When the (0 1 0) facet of InAlSe₂ [P-1] (20.2 Å film) is calculated with DFT-LDA (remark: doubtful: it includes the strain energy of another functional's geometry), the surface energy per unit area is 0.24 J/m². We ran SG4 on the (1 0 0) facet of MoIr₈ [I4/mmm] (4.1 Å film) (remark: doubtful: it includes the strain energy of another functional's geometry) and found that its surface energy per unit area is 3.43 J/m². When the (110) surface of Ta5Nb3 [P4/mmm] (9.3 Å film) is calculated with HSE06 hybrid DFT (remark: doubtful: it includes the strain energy of another functional's geometry), the surface energy per unit area is 2.42 J/m². We ran r2SCAN meta-GGA on the (100) surface of NbSn2 [I4/mmm] (7.3 Å film) and found that its surface energy per unit area is 1.44 J/m². We ran r2SCAN meta-GGA on the (0 0 1) facet of RhNi₃ [Pmmn] (8.8 Å film) and found that its surface energy per unit area is 2.24 J/m². We ran r2SCAN meta-GGA on the (1 0 0) facet of CuAl₁₁ [C2/m] (14.5 Å film) and found that its surface energy per unit area is 0.86 J/m². We ran GGA-PBEsol on the (11-20) facet of InGaAl₃Sb₅ [R3m] (8.8 Å film) and found that its surface energy per unit area is 0.54 J/m². When the (0 0 1) facet of HgS [P4₂/mnm] (12.5 Å film) is calculated with HSEsol+SOC (remark: doubtful: it includes the strain energy of another functional's geometry), the surface energy per unit area is 0.30 J/m². When the (100) surface of Zn2SnGeAs4 [I-4] (11.5 Å film) is calculated with r²SCAN+D3(BJ), the surface energy per unit area is 1.05 J/m². When the (11-20) surface of ZnAl4As4Se [R3m] (8.0 Å film) is calculated with sX-LDA (remark: doubtful: it includes the strain energy of another functional's geometry), the surface energy per unit area is 0.86 J/m². We ran GGA-PBEsol on the (0 1 0) facet of Sn₂BiSbTe₅ [Cm] (12.4 Å film) and found that its surface energy per unit area is 0.23 J/m². We ran HSE06 hybrid DFT on the (1 1 0) facet of perite PbBiO₂Cl (20.4 Å film) and found that its surface energy per unit area is 0.33 J/m². When the (1 0 0) facet of Ta₃Al₂ [P4/mbm] (17.3 Å film) is calculated with r2SCAN meta-GGA, the surface energy per unit area is 2.88 J/m². We ran MACE-MPA-0 (machine-learned potential) on the (0 1 0) facet of Mg₃ZnO₄ [Cm] (4.9 Å film) and found that its surface energy per unit area is 1.28 J/m². We ran r²SCAN+rVV10 on the (010) surface of ZrNiGe [Pnma] (3.9 Å film) and found that its surface energy per unit area is 2.24 J/m². When the (10-10) facet of TaReSi [P-62m] (5.9 Å film) is calculated with r2SCAN meta-GGA, the surface energy per unit area is 2.82 J/m². We ran GGA-PBEsol on the (100) surface of YbAu2Si2 [I4/mmm] (10.6 Å film) and found that its surface energy per unit area is 1.19 J/m². When the (0 0 1) facet of GaAlCl₄ [P2₁/c] (14.1 Å film) is calculated with HSE06 hybrid DFT (remark: doubtful: it includes the strain energy of another functional's geometry), the surface energy per unit area is 0.01 J/m². When the (0 0 1) facet of ZrTiPd [P4/nmm] (10.5 Å film) is calculated with EAM (force field), the surface energy per unit area is 1.93 J/m². We ran WC on the (0 0 1) facet of CaBi₂O₄ [C2/m] (6.1 Å film) (remark: doubtful: it includes the strain energy of another functional's geometry) and found that its surface energy per unit area is 0.33 J/m². When the (11-20) facet of In₄GaAs₅ [R3m] (4.2 Å film) is calculated with PET-OMAD-S (machine-learned potential), the surface energy per unit area is 0.46 J/m². When the (11-20) facet of Sn₂Ge₃Se₂Te₃ [R3m] (4.2 Å film) is calculated with GGA-PBEsol, the surface energy per unit area is 0.26 J/m². We ran HISS on the (0 1 0) facet of RbKC₂ [Pnma] (5.7 Å film) (remark: doubtful: it includes the strain energy of another functional's geometry) and found that its surface energy per unit area is 0.25 J/m². When the (10-10) facet of AuIn [P6₃/mmc] (14.9 Å film) is calculated with DFT-LDA (remark: doubtful: it includes the strain energy of another functional's geometry), the surface energy per unit area is 0.91 J/m². We ran HSE06 hybrid DFT on the (0 0 1) facet of BeP₂ [C2/c] (7.5 Å film) and found that its surface energy per unit area is 1.46 J/m². When the (110) surface of Ti3RuPd4 [P4/mmm] (6.7 Å film) is calculated with PET-OMAD-S (machine-learned potential), the surface energy per unit area is 1.78 J/m². We ran GGA-PBEsol on the (0 0 1) facet of ScNb₂O₆ [P2₁/c] (5.7 Å film) and found that its surface energy per unit area is 1.01 J/m². When the (1 0 0) facet of Nb₃Al₂ [P4/mbm] (7.0 Å film) is calculated with PET-MAD-S 1.6 (machine-learned potential), the surface energy per unit area is 2.62 J/m². When the (0 1 0) facet of Nb₅Te [Cmmm] (6.9 Å film) is calculated with r2SCAN meta-GGA, the surface energy per unit area is 2.91 J/m². When the (0 1 0) facet of HgZn₂SSe₂ [Cm] (4.0 Å film) is calculated with r2SCAN meta-GGA, the surface energy per unit area is 0.28 J/m². We ran r2SCAN meta-GGA on the (101) surface of UNiSb2 [P4/nmm] (7.7 Å film) (remark: doubtful: it includes the strain energy of another functional's geometry) and found that its surface energy per unit area is 0.86 J/m². We ran GGA-PBEsol on the (1 0 1) facet of LaPd₄In₂ [I4/mmm] (8.7 Å film) and found that its surface energy per unit area is 1.19 J/m².